crystal	symmetry	case	theory	unrelaxed defect formation energy [eV]	total moment difference (final − initial) [μB]
CdCN2	R-3m	neutral N vacancy, N-rich	r²SCAN	3.31	1